Task: estimate the PBEsol on rescaled r2SCAN geometries result for one additional Br atom incorporated in an amorphous TaN matrix (zero-point energy omitted, average of the model structures) (remark: not checked against measurements; a site's energy may be too low, if the glass itself settled; a most stable site has a host atom moved to another place, and a lower one may have been missed; a cell of the glass isn't fully settled; a learned potential made the glass).
Answer: solution energy at the most stable site (per atom, from Br2 gas) -0.08 eV

Task: estimate the r2SCAN meta-GGA result for lanthanum-doped R3m InGaZnO4 with a dopant concentration of 1.4×10²¹ cm⁻³ (11.1% of the gallium sites) (crystalline, Ga and Zn in distinct layers, ordered neutral dopants, lattice constants fixed at pristine r2SCAN values, SOC neglected) (remark: not checked against measurements).
Answer: band velocity relative to the undoped band's (corrected for the array's band folding, conduction band, at the level that one electron per dopant would reach) 0.99, spectral weight kept by the unfolded band (conduction band, at the level that one electron per dopant would reach) 90 %, share of the band on La (conduction band, at the level that one electron per dopant would reach) 1.7 % and share of the band on the replaced atom before doping (conduction band, at the level that one electron per dopant would reach) 1.8 %

Task: estimate the r2SCAN+rVV10 with PBEsol's Born charges and ε∞ result for a rutile cell of 8 TiO2 formula units in which 2 Al and 1 Mo occupy Ti sites (single-domain Imm2 phase, lowest-energy configuration sampled, clamped at its stress-free lattice, 0 K, parent rutile axes ordered a ≤ b) (remark: this method missed its lab check; another form of the cell is lower in this method; functionals give different space groups; the cell is polar, so this may be a frozen ferroelectric's response; undoped rutile TiO2 comes out much too soft).
Answer: permittivity between fields of ±1 MV/cm (along b) 86.0, polarization induced by 1 MV/cm (along b, in the stiffer sense) 7.35 μC/cm², energy density stored at 1 MV/cm (along b, in the stiffer sense) 3.41 J/cm³, polarization induced by 1 MV/cm (along b, in the softer sense) 7.70 μC/cm² and energy density stored at 1 MV/cm (along b, in the softer sense) 3.62 J/cm³

Q: What does r2SCAN meta-GGA give for an O atom (neighbours Ga at 1.80 Å (which has 4 O), Zn at 1.91 Å (4 O), Zn at 1.91 Å (4 O); 3.32 Å from the defect) at an O vacancy (charge +2; the missing O was bonded to 1 Ga and 2 Zn; nearest metals Zn at 2.5 Å, Zn at 2.5 Å, Ga at 2.8 Å, Ga at 3.1 Å and Ga at 3.4 Å) in amorphous oxide of Ga and Zn in the atomic ratio 1:1 (remark: such values missed their lab check; a learned potential made the glass; includes a lasting rearrangement of the glass)?
A: The quadrupole coupling C_Q of ¹⁷O is 5.02 MHz and the field-gradient asymmetry η is 0.52.

Task: estimate the r2SCAN meta-GGA result for an interstitial F atom next to B substituting for C in 4H-SiC (4H polytype, charge +2, Cs symmetry, local vibrational mode: the 2nd highest of 2, an asymmetric Si-B-Si stretch).
Answer: isotope shift of the harmonic wavenumber (¹⁰B in place of ¹¹B at the defect's B) 37.8 cm-1

Q: What does PBEsol ΔSCF on r2SCAN+rVV10 geometries give for a surface Ti atom (bonded to 5 N, and to C of the adsorbate; 0.1 Å below the adsorbate-free surface's top heavy atom; one of 2 alike) beside intact adsorbed CF on clean TiN(100) surface (adsorbed at a surface density of 0.86 × 10¹⁴ per cm²) (remark: its lab check passed, but had no case like this; at best metastable, as a reacted form is lower)?
A: The core-level Ti 2p3/2 binding-energy shift (relative to the substrate's own line) is 0.05 eV.

Q: What does r2SCAN-D4/SMD//B3LYP-D4 give for Si(SiH3)(OH)2-H + H2O (aqueous Si–H cleavage, H3PO4-assisted, Si cluster model) (3 added explicit waters, c(etchant) = 1 mol/L, along the associative path) (remark: this method missed its lab check)?
A: The Gibbs energy of the reactant complex relative to the separated reactants (25 °C) is 4.3 kJ/mol, the Gibbs energy of the intermediate relative to the separated reactants (adduct, 25 °C) is 73.3 kJ/mol, the Gibbs energy of the second transition state relative to the separated reactants (Si-H breaks and H transfer, 25 °C) is 65.4 kJ/mol and the Gibbs energy of the product complex relative to the separated reactants (25 °C) is -79.2 kJ/mol.

Q: What does r2SCAN with half a core hole give for an O atom (neighbours Ga at 1.80 Å (which has 3 O), Ga at 1.95 Å (5 O), Zn at 1.95 Å (4 O); 2.7 Å from the defect) at an O vacancy (charge +2; the missing O was bonded to 1 In, 1 Ga and 1 Zn; nearest metals Ga at 2.4 Å, Zn at 2.6 Å, In at 2.6 Å, Ga at 2.8 Å and Ga at 2.9 Å) in amorphous 1:4:1 indium-gallium-zinc oxide (broadening of 1 eV, energy axis shifted so the ZnO peak matches experiment) (remark: such values missed their lab check; a learned potential made the glass)?
A: The onset of the O K-edge absorption (where the cross-section reaches 0.25 Mb) is 531.61 eV, the centroid of the O K-edge absorption (over 528 to 548 eV) is 539.01 eV, the peak energy of the O K-edge absorption (1st of 4 peaks) is 533.5 eV, the peak energy of the O K-edge absorption (2nd of 4 peaks) is 535.3 eV, the peak energy of the O K-edge absorption (3rd of 4 peaks) is 539.4 eV and the peak energy of the O K-edge absorption (4th of 4 peaks) is 547.1 eV.

Q: What does LDA on r2SCAN+rVV10 geometries give for a short-circuited TiN(111)/Al0.67Sc0.33N(0001)/TiN(111) capacitor with a wurtzite film and Ti-terminated electrodes (8 cation planes thick, ordered alloy with zigzag chains of the rarer cation, rock-salt TiN strained to fit the film, single domain, with Al in place of the metal of the electrode's first plane at its top interface, polarized toward the top interface) (remark: not checked against measurements; the electrode is strained by up to 5.6%)?
A: The out-of-plane electric field in the film (negative if it opposes the polarization) is 4.6 MV/cm.

Q: What does CCSD(T) with a fixed core hole on r2SCAN+rVV10 geometries give for a C atom (bonded to 2 H and 2 C) of gaseous 1-methylcyclopentadiene (MeCpH) (isolated molecule)?
A: The core-level C 1s binding-energy shift (relative to C bonded to 4 H in gaseous CH4) is -0.14 eV.

Task: estimate the LAK on r2SCAN geometries result for a Ga atom (bonded to 5 O; 3.98 Å from the defect) at an O vacancy holding one H (charge +1; as H on metal; the missing O was bonded to 3 Ga; nearest metals Ga at 1.8 Å, Ga at 2.2 Å, Ga at 2.3 Å, Ga at 3.1 Å and Ga at 3.6 Å) in amorphous Ga2O3 (remark: such values missed their lab check; a learned potential made the glass; the sign means little, as η is near 1).
Answer: quadrupole coupling C_Q of ⁷¹Ga 12.5 MHz

Task: estimate the HISS + transition-state theory with r2SCAN prefactors result for interstitial H in amorphous InGaZnO4 (mean over samples) (remark: a learned potential made the glass; the activation energy is too high, to judge by measurements).
Answer: log10 of the defect's diffusivity in cm²/s (charge +1, at 100 °C) -19.8

Task: estimate the harmonic transition-state theory on r2SCAN+rVV10//rev-vdW-DF2 result for Al(C2H5)3* → Al(C2H5)2* + C2H5* on Al/Ir-terminated IrAl(110) with 15.6 Ir/nm² preadsorbed (lateral cell area: 1.02 nm²) (remark: the same calculation in rev-vdW-DF2 missed its lab check on clean surfaces' barriers; a bond is so stretched that an adsorbate may be little more than its pieces; an adsorbed state may be short-lived; it may split as it lands; no saddle, as the path falls straight to the products; may be too fast, as any rise to the separated fragments isn't counted).
Answer: log10 of the forward rate constant in s⁻¹ (200 °C) 11.6, log10 of the forward rate constant in s⁻¹ (300 °C) 11.6 and log10 of the forward rate constant in s⁻¹ (400 °C) 11.7

Task: estimate the RPBE result for Ge_1 on Al(110) (remark: the same calculation in r2SCAN+rVV10 missed its lab check on barriers).
Answer: hopping diffusion barrier in the easiest direction 0.658 eV, hopping diffusion barrier in the second easiest direction 0.720 eV and barrier for exchange with a surface atom 0.795 eV

Q: What does HSE06 hybrid DFT give for W substituting for Hf next to Sr substituting for Hf in baddeleyite-type HfO2 (charge -1, spin 1/2, about C1 symmetry, nucleus: O with 1 W at 1.91 Å, 1 Hf at 2.07 Å and 1 Sr at 2.46 Å, 1.91 Å from the atom with the most spin) (remark: the sign means little, as η is near 1)?
A: The quadrupole coupling eQVzz/h of ¹⁷O is -3.30 MHz and the field-gradient asymmetry η is 0.94.

Task: estimate the optB86b-vdW on r2SCAN geometries result for dissolved Be in NbAl3 (I4/mmm) (rich limits set by the pure elements or spontaneous vacancies, ignoring other compounds) (remark: the same calculation in r2SCAN missed its lab check).
Answer: equilibrium activation energy of diffusion by Al vacancies, from its most stable site (Nb-rich) 2.83 eV and equilibrium activation energy of diffusion by Al vacancies, from its most stable site (Al-rich) 3.39 eV

Task: estimate the HSE06 on r2SCAN geometries result for an O atom (neighbours In at 2.06 Å (which has 6 O), In at 2.09 Å (6 O), In at 2.16 Å (6 O); 3.84 Å from the defect) at an O vacancy holding one H (charge -1; as H on metal; the missing O was bonded to 1 In and 3 Zn; nearest metals In at 1.6 Å, Zn at 2.0 Å, Zn at 2.0 Å, Zn at 2.2 Å and Zn at 3.1 Å) in amorphous 2:1:3 indium-gallium-zinc oxide (remark: such values missed their lab check; a learned potential made the glass; it may ionize in a larger cell; metals trap two of the electrons, and in HSE06 such forms are almost never as stable as charge +1).
Answer: quadrupole coupling C_Q of ¹⁷O 4.25 MHz and field-gradient asymmetry η 0.83

Task: estimate the G0W0@ωB97X-D3(BJ)//ωB97X-D3(BJ) result for gaseous YH(NMe2)2 (name: bis(dimethylamido)hydridoyttrium) (remark: not checked against measurements).
Answer: binding energy of occupied level 1 (counted from the highest, with levels of like energy grouped) 8.0 eV, binding energy of occupied level 2 (counted from the highest, with levels of like energy grouped) 8.3 eV, binding energy of occupied level 3 (counted from the highest, with levels of like energy grouped) 8.9 eV, binding energy of occupied level 4 (counted from the highest, with levels of like energy grouped) 10.6 eV, binding energy of occupied level 5 (counted from the highest, with levels of like energy grouped) 12.9 eV and binding energy of occupied level 6 (counted from the highest, with levels of like energy grouped) 13.7 eV

Task: estimate the DFT (PBEsol) result for the band of the bend of OH bonded to Si (the lower in wavenumber of 2 such; 3 modes per cell) on α-quartz SiO2(0001) covered with geminal silanols at a density of 9.7 nm⁻² (A_cell = 1.4 nm²) (remark: such values missed their lab check in r2SCAN+rVV10).
Answer: harmonic wavenumber (intensity-weighted mean) 1001 cm-1

Task: estimate the harmonic transition-state theory on rev-vdW-DF2 result for the elementary step H2O* → OH* + H* on CO-covered Mo(110) with 12.5 preadsorbed CO per nm² (lateral cell area: 1.12 nm²) (remark: this method missed its lab check on clean surfaces' barriers; any barrier to entering the layer is left out).
Answer: log10 of the reaction probability per collision from the gas (300 °C, if the layer doesn't block it) -4.1

Q: What does transition-state theory on HSE06-D3(BJ)//r2SCAN+rVV10 with a ωB97M-V cluster correction give for the etch step (*Si)(*SiH)2Si• + CH2F2(g) → (*Si)(*SiH)2SiF + CH2F(g) (the dangling bond taking F from CH2F2) on Si(110) with a monolayer of H (one on each outermost Si atom) (1.25 nm² slab model) (remark: r2SCAN+rVV10 missed its lab check on barriers; semilocal DFT tends to lower or remove radicals' barriers)?
A: The log10 of the rate of crossing the barrier in s⁻¹ (from the gas at 1 Torr, per free site, 25 °C) is -16.0, the log10 of the rate of crossing the barrier in s⁻¹ (from the gas at 1 Torr, per free site, 250 °C) is -7.8, the log10 of the rate of crossing the barrier in s⁻¹ (from the gas at 1 Torr, per free site, 600 °C) is -3.2 and the log10 of the rate constant of crossing the barrier in s⁻¹ (from the adsorbed state, 25 °C) is -7.6.

Task: estimate the harmonic transition-state theory on r2SCAN+rVV10//rev-vdW-DF2 result for H loss from adsorbed CHCCHCC to give CCCHCC* and H* on Al/Co-terminated CoAl(110) with 14.3 atoms/nm² of predeposited Al (lateral cell area: 0.91 nm²) (remark: the same calculation in rev-vdW-DF2 missed its lab check on clean surfaces' barriers; the surface itself rearranges; the slab's lower magnetic state isn't used).
Answer: log10 of the forward rate constant in s⁻¹ (200 °C) -3.8, log10 of the forward rate constant in s⁻¹ (300 °C) -0.7, log10 of the forward rate constant in s⁻¹ (400 °C) 1.5 and log10 of the backward rate constant in s⁻¹ (300 °C, per site at unit coverages) 1.3

Task: estimate the LAK on r2SCAN geometries result for an O atom (bonded to 1 In and 2 Ga at 1.88 to 2.17 Å) in amorphous oxide of In and Ga in the atomic ratio 1:1 (pristine, quenched model 6) (remark: such values missed their lab check; a learned potential made the glass).
Answer: quadrupole coupling C_Q of ¹⁷O 2.81 MHz

Q: What does r2SCAN meta-GGA give for niobium nitride (NbN) (Fm-3m, no. 225) ((110)[1-10] shear at a constant hydrostatic pressure of 4 GPa, other stress components relaxed, stress and strain relative to the hydrostatic state) (remark: in r2SCAN the structure is unstable, or nearly so, even before it's strained)?
A: The distance between the Nb-N neighbours that the load stretches most (at 17.5% shear strain) is 2.456 Å and the distance between the Nb-N neighbours that the load stretches most (at 21% shear strain) is 2.517 Å.

Task: estimate the CCSD(T) with measured sublimation enthalpies and rev-vdW-DF2's formation energy of the solid result for the reaction 3 Al(CH3CH(CH2)CH3)3(g) + Sc(N(CH3)2)3(g) → Al3Sc(s) + 9/2 CH3CH(CH3)CH3(g) + 9/2 CH3C(CH2)CH3(g) + 3 CH3NCH2(g) + 3/2 H2(g).
Answer: reaction enthalpy at 298 K 2.38 eV

Q: What does harmonic transition-state theory on RPBE//rev-vdW-DF2 give for the reaction Ru(dmpd)2* → Ru(dmpd)* + dmpd* on Ru(0001) precovered with 3.8 NH per nm² (1.59 nm² cell, dmpd: 2,4-dimethylpentadienyl) (remark: the path may rise further; only an estimate, as no saddle converged; may be too fast, as any rise to the separated fragments isn't counted; the reactant is unbound in this method, so this means little)?
A: The log10 of the forward rate constant in s⁻¹ (200 °C) is 5.0, the log10 of the forward rate constant in s⁻¹ (300 °C) is 6.2 and the log10 of the forward rate constant in s⁻¹ (400 °C) is 7.1.

Q: What does BEEF-vdW on rescaled rev-vdW-DF2 geometries give for outward diffusion of O at the Al-terminated RuAl(100) surface (the most weakly bound atom of an adsorbed layer of 5.6 O atoms/nm² (4 per cell), with the others left on the surface, from its most stable site up to 2.15 Å deep to that on the surface) (remark: not checked against measurements; metastable, as a structure with another adatom moved lies lower; the saddle leads to a state with another adatom moved; not the effective barrier, as the route passes a lower minimum that would trap the atom)?
A: The energy of the saddle point relative to the starting site (without zero-point energy) is 0.22 eV.

Q: What does DD-r2SCAN give for La on Hf's site in HfSiO4 (I41/amd) (net spin 2 μB at charge +1 and 1 μB at charge 0) (remark: the carrier changes its orbital on the way; such barriers missed their lab check, and real ones can be far lower)?
A: The Marcus capture barrier (hole capture at charge 0) is 0.02 eV.

Q: What does r2SCAN meta-GGA give for an interstitial F atom in zirconium carbide (ZrC) (Fm-3m, no. 225) (minimum-energy configuration, F_C plus kicked-out C, F coordination 6 Zr + 1 C, off-lattice host C, μ_F from HF (reactant) and H2 (product)) (remark: not checked against measurements)?
A: The solution energy (without zero-point energy) is 1.91 eV and the solution energy (with zero-point energy) is 1.85 eV.

Q: What does r2SCAN ΔSCF give for Y on In's site in zinc-blende InP (F-43m) (charge 0, atom: In with 4 P at 2.55 to 2.56 Å, 4.2 Å from the defect) (remark: such values missed their lab check, which had only other elements; one k-point can split like atoms by about 0.3 eV)?
A: The core-level In 3d binding-energy shift (relative to the perfect crystal) is 0.01 eV, the initial-state part of the In 3d shift (relative to the perfect crystal) is 0.01 eV and the final-state (screening) part of the In 3d shift (relative to the perfect crystal) is 0.00 eV.

Q: What does PBEsol ΔSCF on HSE06 geometries give for an O atom (bonded to 2 Si at 1.62 to 1.68 Å with an angle of 132°; 3.5 Å from the defect's centre; 0.8 Å into the amorphous SiO2 from the Si/SiO2 interface at the channel's upper face) at a Si dangling bond (backed by three Si) (charge -1; 0.2 Å into the Si from the Si/SiO2 interface at the channel's upper face) in a stack of Al2O3/SiO2 on Si(001) (remark: atoms' shifts narrowly missed their lab check; one small model of the interface)?
A: The core-level O 1s binding-energy shift (relative to the mean line inside the amorphous SiO2 on the channel's upper face without the defect) is -1.53 eV, the initial-state part of the O 1s shift (relative to the mean line inside the amorphous SiO2 on the channel's upper face without the defect) is -0.66 eV and the final-state (screening) part of the O 1s shift (relative to the mean line inside the amorphous SiO2 on the channel's upper face without the defect) is -0.87 eV.

Task: estimate the DD-RSH-CAM result for an interstitial Pd atom in ordered InAs0.25P0.75 (P-43m, no. 215) (chemically ordered alloy) (remark: a lower state may be missing; this method missed its lab check).
Answer: highest stable charge 1 e and lowest stable charge 0.00 e